{"formula": "free-standing (001) slab of monoclinic (P21/c) Hf0.5Zr0.5O2 with 3 cation layers", "case": "interleaved Hf and Zr atomic planes, adsorbate-free", "xc": "one-shot HSE06 on r2SCAN+rVV10 orbitals and geometries", "remark": "this method missed its lab check; it may have no barrier to the lower form; only metastable; the k-mesh can miss a band edge", "ionisation energy (from the bulk band edge, face with the higher vacuum level) [eV]": 8.48, "ionisation energy (from the bulk band edge, face with the lower vacuum level) [eV]": 8.19}
{"formula": "free-standing (-111) slab of monoclinic (P21/c) HfO2 with 6 cation layers", "case": "bare, doped with 1 N for O and 1 F for O per 44 Å² cell, dopants in the middle layers", "xc": "r2SCAN+rVV10", "remark": "not checked against measurements; the k-mesh can miss a band edge", "ionisation energy (face with the higher vacuum level) [eV]": 6.84, "ionisation energy (face with the lower vacuum level) [eV]": 6.72, "electron affinity (face with the higher vacuum level) [eV]": 2.73, "electron affinity (face with the lower vacuum level) [eV]": 2.60, "theoretical band gap (counting any surface states) [eV]": 4.1}
{"formula": "unsupported (110) nanosheet comprising 8 cationic layers of orthorhombic Pca21-ZrO2", "case": "c as the polar axis, 3 O removed from each side per 37 Å² cell, 2 F added for every O removed", "xc": "one-shot HSE06 on r2SCAN+rVV10 orbitals and geometries", "remark": "not checked against measurements; it may have no barrier to the lower form; only metastable; the k-mesh can miss a band edge", "ionisation energy (face with the higher vacuum level) [eV]": 10.49, "ionisation energy (face with the lower vacuum level) [eV]": 10.37, "electron affinity (face with the higher vacuum level) [eV]": 4.75, "electron affinity (face with the lower vacuum level) [eV]": 4.63, "theoretical band gap (counting any surface states) [eV]": 5.7}